First-principles data

Ta2Ge (space group Pnma), Si substituting for Ge, 1 in 8 by SOGGA11 → density of states within about 0.4 eV of the Fermi energy 0.368 states/eV per atom
cubic CdF6LiRb2 (space group Fm-3m, #225) by MS0 → density of states within about 0.4 eV of the Fermi energy 0.511 states/eV per atom
PdAu3Ag5Sn3 (space group P3m1) by WC → density of states within about 0.4 eV of the Fermi energy 0.339 states/eV per atom
hexagonal BP2Ti6 (space group P-62m, #189) by r²SCAN → density of states within about 0.4 eV of the Fermi energy 0.417 states/eV per atom
rhombohedral CoGe4Pt (space group R-3m, #166) by HSE → density of states within about 0.4 eV of the Fermi energy 0.222 states/eV per atom
monoclinic Al2Sc3Zn9 (space group C2/m, #12), neutral V_Zn defect (5-fold site), 28-atom cell by r²SCAN → density of states within about 0.4 eV of the Fermi energy 0.474 states/eV per atom
Zr5TiN6 (space group P-3m1), neutral N vacancy (site 2 of 3), 36-atom cell by DFT-LDA → density of states within about 0.4 eV of the Fermi energy 0.365 states/eV per atom
orthorhombic Pt5Rh6Ta (space group Cmmm, #65) by OFR2 → density of states within about 0.4 eV of the Fermi energy 1.135 states/eV per atom
monoclinic CaN6Y3Zr2 (space group C2/m, #12), neutral V_N defect (next to 2 Ca, 3 Y and 1 Zr), 36-atom cell by DFT-LDA → density of states within about 0.4 eV of the Fermi energy 0.225 states/eV per atom
Ba2Zn7Al (space group P-4m2) by GGA-PBEsol → density of states within about 0.4 eV of the Fermi energy 0.627 states/eV per atom
LaScAgGa (space group F-43m), neutral Sc-on-La antisite, 32-atom cell by GGA-PBEsol → density of states within about 0.4 eV of the Fermi energy 0.915 states/eV per atom
La5In3 (space group C2/c) by r²SCAN → density of states within about 0.4 eV of the Fermi energy 1.016 states/eV per atom
triclinic Al6As4GaP3 (space group P-1, #2) by r²SCAN → density of states within about 0.4 eV of the Fermi energy 0.330 states/eV per atom
hexagonal GeTaW (space group P-62m, #189) by AM05 → density of states within about 0.4 eV of the Fermi energy 0.407 states/eV per atom
tetragonal La3ScSn12 (space group P4/mmm, #123), neutral C_i defect, 32-atom cell by r²SCAN → density of states within about 0.4 eV of the Fermi energy 0.513 states/eV per atom
triclinic C8NbTa3Ti4 (space group P-1, #2), S_C defect (site 4 of 4), 1 in 16 by SOGGA11 → density of states within about 0.4 eV of the Fermi energy 0.327 states/eV per atom
rhombohedral IrTi3Zr2 (space group R-3m, #166), Hf_Zr defect, 1 in 8 by GGA-PBEsol → density of states within about 0.4 eV of the Fermi energy 1.130 states/eV per atom
CrMnIrSi (space group F-43m), As substituting for Si, 1 in 8 by r²SCAN → density of states within about 0.4 eV of the Fermi energy 0.437 states/eV per atom, spin polarisation of the electronic states near the Fermi level 42.46 %, total spin moment ms of the cell 64.86 μB, largest single-site spin moment (m_max) 3.991 μB
tetragonal Cu4Ni4Sr3 (space group I-42m, #121) by HSE → density of states within about 0.4 eV of the Fermi energy 0.244 states/eV per atom
BaZnIn4 (space group Cmcm) by r²SCAN (remark: doubtful) → density of states within about 0.4 eV of the Fermi energy 0.350 states/eV per atom
cubic Au8In15Mg (space group F-43m, #216) by optB88-vdW (remark: doubtful) → density of states within about 0.4 eV of the Fermi energy 0.324 states/eV per atom
trigonal HfV8W3 (space group P3m1, #156) by r2SCAN+rVV10 → density of states within about 0.4 eV of the Fermi energy 0.636 states/eV per atom
tetragonal AuIn4Rh5 (space group P4/mmm, #123), neutral V_Au defect, 40-atom cell by r²SCAN → density of states within about 0.4 eV of the Fermi energy 0.536 states/eV per atom
Sc3CAs (space group Cmcm) by vdW-DF-cx → density of states within about 0.4 eV of the Fermi energy 0.746 states/eV per atom